Computed values

We ran PET-OMAD-S (machine-learned potential) on a Ge dopant on an As site (next to 4 In) in monoclinic GaIn6P4As3 (Cm) (substitution level 1/9) and found that its substitutional energy is 1.17 eV.
We ran r2SCAN+rVV10+SOC on Pd substituting for Pt in Zr2PtNi2 (P4/mbm) (1 in 6) and found that its substitutional energy is 0.75 eV.
We ran DFT-r2SCAN on a Co dopant on a Cu site in tetragonal CuZrP2 (copper zirconium phosphide) (P4/nmm) (substitution level 1/8) and found that its substitutional energy is -0.34 eV.
When Ta substituting for Ag in AgNCO (P21/m) (1 in 8) is calculated with DFT-r2SCAN (remark: doubtful: it includes the strain energy of another functional's geometry), the substitutional energy is 2.34 eV.
When Ge substituting for Ga in Ga2S3 (I41md) (1 in 16) is calculated with DFT-HSE06, the substitutional energy is 2.33 eV.
When an As dopant on a Se site (site 2 of 2) in trigonal W2SSe2Te (P3m1) (substitution level 1/8) is calculated with r2SCAN+D3(BJ), the substitutional energy is 1.30 eV.
We ran DFT-PBEsol on a Gd dopant on a Nb site in cubic niobium monoxide (Pm-3m) (substitution level 1/12) (remark: doubtful) and found that its substitutional energy is -0.20 eV.
We ran PET-OMat-S (machine-learned potential) on a Be dopant on an Al site in orthorhombic InGa2AlAs4 (indium gallium aluminum arsenide) (Amm2) (substitution level 1/4) and found that its substitutional energy is 0.81 eV.
We ran optB88-vdW on Nb substituting for V in VCo3 (Pm-3m) (1 in 8) (remark: doubtful: it includes the strain energy of another functional's geometry) and found that its substitutional energy is 0.15 eV.
We ran BEEF-vdW on Hf substituting for La in La2Ru3Ni (R-3m) (1 in 8) (remark: doubtful: it includes the strain energy of another functional's geometry) and found that its substitutional energy is 0.08 eV.
When a Hg dopant on a Zn site (site 5 of 6) in monoclinic Zn6STe5 (Pm) (substitution level 1/12) is calculated with vdW-DF-cx (remark: doubtful: it includes the strain energy of another functional's geometry), the substitutional energy is 0.86 eV.
We ran DFT-PBEsol on Zr substituting for Ta (site 2 of 2) in SrTa2V2O11 (Cm) (1 in 4) and found that its substitutional energy is 1.26 eV.
We ran TM on a Si dopant on an Al site in L12 titanium trialuminide (Pm-3m) (substitution level 1/48) (remark: doubtful: it includes the strain energy of another functional's geometry) and found that its substitutional energy is 0.14 eV.
When a Cu dopant on a Ni site in tetragonal Fe-Ni-Al compound FeNiAl2 (P4/mmm) (substitution level 1/8) is calculated with DFT-HSE06, the substitutional energy is 0.78 eV.
When a Ca dopant on a Ba site in tetragonal BaSe2S (P-421m) (substitution level 1/8) is calculated with PET-MAD-S 1.6 (machine-learned potential), the substitutional energy is 0.96 eV.
When a Sb dopant on a Ge site in hexagonal Hf4GeC2Bi (P-6m2) (substitution level 1/4) is calculated with DFT-PBEsol, the substitutional energy is 0.21 eV.
When a Si dopant on an As site (site 3 of 5) in monoclinic Ga4In4P3As5 (Pm) (substitution level 1/10) is calculated with SCAN+rVV10 (remark: doubtful: it includes the strain energy of another functional's geometry), the substitutional energy is 1.52 eV.
We ran DFT (LDA) on Fe substituting for Cr (site 2 of 2) in MgCr4S8 (R-3m) (1 in 8) (remark: doubtful: it includes the strain energy of another functional's geometry) and found that its substitutional energy is 0.59 eV.
When Ge substituting for Te in HgTe (F-43m) (1 in 27) is calculated with PET-OMat-S+D3(BJ) (machine-learned potential), the substitutional energy is 1.44 eV.
We ran PET-OMAD-S (machine-learned potential) on a Bi dopant on a Sc site in rhombohedral ScHCl (R-3m) (substitution level 1/8) (remark: doubtful: it includes the strain energy of another functional's geometry) and found that its substitutional energy is 4.43 eV.
We ran DFT-PBEsol on a Be dopant on a Sn site in tetragonal Ru-Sn compound RuSn2 (I4/mcm) (substitution level 1/16) and found that its substitutional energy is 1.45 eV.
When an Ag dopant on a Hg site (site 1 of 2) in tetragonal LiHg2AlSe4 (lithium mercury aluminum selenide) (I-4) (substitution level 1/10) is calculated with MACE-MPA-0 (machine-learned potential), the substitutional energy is 0.28 eV.
When a Co dopant on a Pt site in fluorite-type Sn2Pt (Fm-3m) (substitution level 1/8) is calculated with vdW-DF-C09 (remark: doubtful: it includes the strain energy of another functional's geometry), the substitutional energy is 1.08 eV.
When a Mo dopant on a Sb site (site 2 of 2) in tetragonal La8Sb5Te (I-4) (substitution level 1/10) is calculated with DFT-r2SCAN, the substitutional energy is 4.42 eV.
We ran DFT-HSE06 on a Ge dopant on a Sn site (site 2 of 3) in orthorhombic Mg-La-Sn compound MgLa2Sn8 (Cmmm) (substitution level 1/24) and found that its substitutional energy is 0.28 eV.
We ran DFT-r2SCAN on a H dopant on an O site (2-fold site) in monoclinic In2Ti2O7 (indium titanium oxide) (C2/m) (substitution level 1/21) and found that its substitutional energy is 5.38 eV.
We ran PBEsol+D3(BJ) on a Cu dopant on a Ga site in chalcopyrite silver gallium selenide (substitution level 1/8) (remark: doubtful: it includes the strain energy of another functional's geometry) and found that its substitutional energy is 2.31 eV.
When a N dopant on an O site in cubic BaW4O12 (barium tungsten oxide) (Im-3m) (substitution level 1/24) is calculated with DFT-PBEsol (remark: doubtful), the substitutional energy is 3.57 eV.
We ran BEEF-vdW on an Au dopant on an Ag site (next to 11 Ag and 1 Al) in monoclinic Ag-Al compound Ag6Al (C2/m) (substitution level 1/24) (remark: doubtful: it includes the strain energy of another functional's geometry) and found that its substitutional energy is -0.23 eV.
When a Br dopant on an O site in scheelite-type hafnium germanate (substitution level 1/16) is calculated with MACE-MPA-0 (machine-learned potential), the substitutional energy is 5.54 eV.
We ran MACE-MPA-0 (machine-learned potential) on Ge substituting for Sb in LiTl2SbCl6 (C2/m) (1 in 4) and found that its substitutional energy is 0.37 eV.
We ran PET-MAD-S 1.6 (machine-learned potential) on a Hg dopant on an In site in rhombohedral Ag-In compound Ag5In (R3m) (substitution level 1/4) and found that its substitutional energy is -0.03 eV.